Calculated properties

r2SCAN meta-GGA run on tetragonal Ba₂ScMg₃Sn₄ (P4̄m2) finished: N(E_F) including spin-orbit coupling = 0.29 per eV per atom
r2SCAN meta-GGA run on trigonal PdCu₃Au₇ (P3m1) finished: N(E_F) including spin-orbit coupling = 0.32 per eV per atom
r2SCAN meta-GGA run on La8AuAl2 (C2/m) finished: N(E_F) including spin-orbit coupling = 0.84 per eV per atom
r2SCAN meta-GGA run on hexagonal LaNi₂Ir₃ (P6/mmm) finished: N(E_F) including spin-orbit coupling = 0.79 per eV per atom, cohesive energy with SOC = 5.82 eV/atom
r2SCAN meta-GGA run on rhombohedral Mg₄CuAu₃ (R3̄m) finished: N(E_F) including spin-orbit coupling = 0.28 per eV per atom
r²SCAN+rVV10 run on orthorhombic Cu₂At₃ (Imm2) finished: N(E_F) including spin-orbit coupling = 0.50 per eV per atom
r²SCAN+rVV10 run on tetragonal NH₄Te₂ (I4̄2m) finished: N(E_F) including spin-orbit coupling = 0.13 per eV per atom
r2SCAN meta-GGA run on rhombohedral BaPtSi₂ (R3̄m) finished: N(E_F) including spin-orbit coupling = 0.33 per eV per atom
r2SCAN meta-GGA run on Sc5Pt2 (Ibam) finished: N(E_F) including spin-orbit coupling = 0.93 per eV per atom, cohesive energy with SOC = 5.21 eV/atom
r2SCAN meta-GGA run on rhombohedral Hf₂AgZn₁₆ (R3m) finished: N(E_F) including spin-orbit coupling = 0.21 per eV per atom
r2SCAN meta-GGA run on orthorhombic La₁₂Ga₅Sn (Immm) finished: N(E_F) including spin-orbit coupling = 0.82 per eV per atom
r2SCAN meta-GGA run on orthorhombic Y₃Pd₄Sn₄ (Immm) finished: N(E_F) including spin-orbit coupling = 0.44 per eV per atom
r2SCAN meta-GGA run on cubic W₄Co₂C (Fd3̄m) finished: N(E_F) including spin-orbit coupling = 0.48 per eV per atom, cohesive energy with SOC = 6.74 eV/atom
r2SCAN meta-GGA run on rhombohedral La₃Pt₇Au₂ (R3̄m) finished: N(E_F) including spin-orbit coupling = 0.61 per eV per atom
r²SCAN+rVV10 run on Ca6RhBi2 (P-62m) finished: N(E_F) including spin-orbit coupling = 0.27 per eV per atom
r2SCAN meta-GGA run on rhombohedral Y₄Pt₂Zn (R3̄m) finished: N(E_F) including spin-orbit coupling = 0.51 per eV per atom, cohesive energy with SOC = 4.90 eV/atom
r2SCAN meta-GGA run on tetragonal Ho₅Os₄Ge₁₀ (P4/mbm) finished: N(E_F) including spin-orbit coupling = 0.53 per eV per atom
r²SCAN+rVV10 run on monoclinic Pd₅PtSe₁₂ (C2/m) finished: N(E_F) including spin-orbit coupling = 0.30 per eV per atom
r²SCAN+rVV10 run on orthorhombic K₂SnBi (Pbcm) finished: N(E_F) including spin-orbit coupling = 0.16 per eV per atom
r²SCAN+rVV10 run on rhombohedral TlPu₃Br₈ (R3̄m) finished: N(E_F) including spin-orbit coupling = 0.64 per eV per atom
r2SCAN meta-GGA run on rhombohedral Ag₈BiSe₆ (R3̄) finished: N(E_F) including spin-orbit coupling = 0.65 per eV per atom
r2SCAN meta-GGA run on monoclinic Ce₃ThU₂N₆ (C2/m) finished: N(E_F) including spin-orbit coupling = 0.73 per eV per atom
r2SCAN meta-GGA run on trigonal Y₇Ru₆Sn₂₃ (P3̄m1) finished: N(E_F) including spin-orbit coupling = 0.37 per eV per atom
r2SCAN meta-GGA run on tetragonal Cr₃NiIr₄ (I4/mmm) finished: N(E_F) including spin-orbit coupling = 0.97 per eV per atom, cohesive energy with SOC = 5.27 eV/atom
r²SCAN+rVV10 run on Ba2AuGaN (P21/m) finished: N(E_F) including spin-orbit coupling = 0.40 per eV per atom
r2SCAN meta-GGA run on trigonal Mg₆Pt₂Ag (P3̄m1) finished: N(E_F) including spin-orbit coupling = 0.35 per eV per atom
r2SCAN meta-GGA run on tetragonal Y₂CoIr₃Ga₄ (P4̄m2) finished: N(E_F) including spin-orbit coupling = 0.45 per eV per atom
r2SCAN meta-GGA run on orthorhombic V₅WMn₆ (Cmmm) finished: N(E_F) including spin-orbit coupling = 0.66 per eV per atom, cohesive energy with SOC = 4.31 eV/atom
r2SCAN meta-GGA run on NiRh2Te4 (Fd-3m) finished: N(E_F) including spin-orbit coupling = 0.38 per eV per atom
r2SCAN meta-GGA run on Ti3Ir2Au3 (P-62m) finished: N(E_F) including spin-orbit coupling = 0.66 per eV per atom
r2SCAN meta-GGA run on tetragonal Mg₂InSn₂ (P4/mbm) finished: N(E_F) including spin-orbit coupling = 0.28 per eV per atom
r2SCAN meta-GGA run on orthorhombic V₆WMo (Amm2) finished: N(E_F) including spin-orbit coupling = 1.10 per eV per atom